Task: estimate the GGA-PBEsol result for a neutral Ta interstitial in TaNiTe2 (space group Pmna) (32-atom cell, from the pure elements) (remark: doubtful: it includes the strain energy of another functional's geometry).
Answer: formation energy 2.34 eV

Task: estimate the HSE result for the zirconium molybdenum germanide ZrMoGe (space group No. 62).
Answer: calculated bandgap 0.00 eV

Q: What does DFT-LDA give for a neutral Mg-on-Ca antisite in Ca4Mg (space group I4/m) (25-atom cell)?
A: The D(E) averaged from about 0.4 eV below to about 0.4 eV above E_F is 1.162 states/eV per atom.

Task: estimate the r²SCAN result for vanadium-site ruthenium in tantalum vanadium oxide TaVO5 (space group No. 62) (sublattice concentration 1/4).
Answer: a 11.89 Å, b lattice parameter 5.561 Å, unit cell dimension c 7.023 Å, average distance from the dopant site to its 4 nearest neighbors 1.792 Å and relative variation of the volume per atom 0.828 %